LiH₂N, 2D slab
functional: HSEsol
IP: 5.25 eV

ordered Zr₀.₄Ti₀.₆N [Immm], (0 1 0) surface plane, 4.4-Å-thick slab
functional: GGA-PBEsol
remark: doubtful
density of states within about 0.2 eV of the Fermi energy: 0.486 states/eV per atom

Ta₃CrTi₂C₆ [P1̄]
functional: HSE
density of states within about 0.4 eV of the Fermi energy: 0.195 states/eV per atom
DOS spin polarization near EF: -7.08 %
largest on-site spin moment: 2.404 μ_B

Ta3Mo [Pmma]
functional: HSE
calculated energy band gap: 0.00 eV